{"formula": "α-cristobalite SiO₂(101) surface with 4.9 single silanol groups per nm²", "case": "band of the Si-O stretch of OH bonded to Si (mixed with the bend of OH bonded to Si; motion of the slab's own bonds; one mode per cell) at the reacting site before the step Hf-O-H* + Ti(OMe)4 → Hf-O-Ti(OMe)3* + MeOH (earlier: HfCl4 binds at O-H and loses Cl as HCl, then H2O replaces the grafted group's Cl with OH, releasing HCl (three times)), in-plane cell area of 1.6 nm²", "xc": "rev-vdW-DF2", "remark": "such values missed their lab check in r2SCAN+rVV10", "harmonic frequency ω [cm⁻¹]": 911}